DFT results

crystal	space group	functional	remark	calculated band gap [eV]
BiGaO3	Pcca	DSH	doubtful: the k-points may have missed a band edge, or a crossing of bands	3.77